First-principles data

TiFe2In [P4/mmm]
functional: r2SCAN
remark: doubtful
elastic constant C12: 93.90 GPa
elastic constant C13: 66.30 GPa
elastic constant C33: 189.8 GPa
elastic constant C44: 69.81 GPa
largest spin moment on one atom: 2.645 μB
Poisson's ratio (Hill average): 0.261